Compound, System, Theory, Remark, Result
bare (-111) surface of monoclinic HfO2, "C atom (in C4H12NSi; bonded to 3 H and N; one of 2 alike) of reacted SiMe2(NMe2)2 (split into C4H12NSi (on Hf and O) and C2H6N (on Hf)), adsorbed at a surface density of 0.76 × 10¹⁴ per cm²", HSE06 ΔSCF on r²SCAN+rVV10 geometries, not checked against measurements; other products may be lower, C 1s XPS chemical shift vs. C bonded to 3 H and one N in gas-phase BDMADMS 0.28 eV
bare W(110), "C atom (bonded to 3 H and C) of intact adsorbed BuNH2, coverage 0.88 per nm²", PBEsol ΔSCF on r²SCAN+rVV10 geometries, not checked against measurements; the hole is probably overscreened in this small cell, "core-level C 1s binding-energy shift (relative to C bonded to 3 H and C in gaseous BuNH2, after adding the adsorbate-free surface's work function) -0.88 eV"
dehydrated amorphous SiO2 surface exposing strained silicon atoms and bearing 1.4 free OH groups per square nanometer, "C atom (bonded to 3 H and C; one of 3 alike) of intact adsorbed tBuCOOH, adsorbed at a surface density of 0.69 × 10¹⁴ per cm²", PBEsol ΔSCF on r²SCAN+rVV10 geometries, "not checked against measurements; one small patch, and a learned potential made the glass; the surface is metastable, as it has a lower form; at best metastable, as a reacted form is lower", "core-level C 1s binding-energy shift (relative to C bonded to 3 H and C in gaseous tBuCOOH, a mean over 3 such atoms) 0.54 eV"
amorphous Si3N4 surface with 4.3 NH2 and 4.3 NH groups per nm², "C atom (in a molecule with no bond to the surface; bonded to 2 H and 2 C; 2.4 Å above the adsorbate-free surface's top heavy atom) of intact adsorbed Ru(EtCp)2, adsorbed at a surface density of 0.86 × 10¹⁴ per cm²", HSE06 ΔSCF on r²SCAN+rVV10 geometries, "not checked against measurements; one small patch, and a learned potential made the glass; the surface is metastable, as it has a lower form", core-level C 1s binding-energy shift (relative to C bonded to 2 H and 2 C in gaseous Ru(EtCp)2) -0.90 eV
clean Ru(0001), "C atom (bonded to O and Cr; one of 3 alike) of intact adsorbed Cr(CO)6, adsorbed at a surface density of 0.99 × 10¹⁴ per cm²", PBEsol ΔSCF on r²SCAN+rVV10 geometries, "not checked against measurements; at best metastable, as a reacted form is lower", "C 1s BE shift (adsorbate-free surface WF added, ref. C bound to O and Cr in Cr(CO)6 gas) -2.26 eV"
bare Al(111), "C atom (in C8H13Pt; bonded to 3 H and C) of the adsorbed product of the step Pt(MeCp)Me3 → Pt(MeCp)Me2* + Me*, coverage 0.91 per nm²", r²SCAN ΔSCF on r²SCAN+rVV10 geometries, "not checked against measurements; the product may have lower forms; the hole is probably overscreened in this small cell; a charge-transfer final state, so the main line may lie higher", "core-level C 1s binding-energy shift (relative to C bonded to 3 H and C in gaseous Pt(MeCp)Me3, after adding the adsorbate-free surface's work function) -1.14 eV; final-state (screening) part of the C 1s shift (relative to C bonded to 3 H and C in gaseous Pt(MeCp)Me3, after adding the adsorbate-free surface's work function) -1.35 eV"
bare Pt(111), "C atom (in C11H10Co2O5; bonded to O and Co, and to Pt of the surface; one of 3 alike) of the adsorbed product of the step CCTBA → CO* + C11H10Co2O5* (CCTBA dissociates at its Co-C bond), coverage 0.94 per nm²", r²SCAN ΔSCF on r²SCAN+rVV10 geometries, not checked against measurements; the program warned about the relaxation's electronic state; the product may have lower forms, "core-level C 1s binding-energy shift (relative to C bonded to O and Co in gaseous CCTBA, a mean over 6 such atoms, after adding the adsorbate-free surface's work function) -1.69 eV; initial-state part of the C 1s shift (relative to C bonded to O and Co in gaseous CCTBA, a mean over 6 such atoms, after adding the adsorbate-free surface's work function) 0.95 eV; final-state (screening) part of the C 1s shift (relative to C bonded to O and Co in gaseous CCTBA, a mean over 6 such atoms, after adding the adsorbate-free surface's work function) -2.64 eV"
"hydroxylated rutile SnO2(110) slab, 4.7 terminal OH and 4.7 μ-OH per nm²", "C atom (in C4H10Ga; bonded to 3 H and C; one of 2 alike) of the adsorbed product of the step O-H* + GaEt3 → O-GaEt2* + C2H6, adsorbed at a surface density of 0.78 × 10¹⁴ per cm²", HSE06 ΔSCF on r²SCAN+rVV10 geometries, not checked against measurements; the product may have lower forms, C 1s core-level shift (CLS) referenced to the C atom with 3 H and one C as neighbors in an isolated GaEt3 molecule -0.82 eV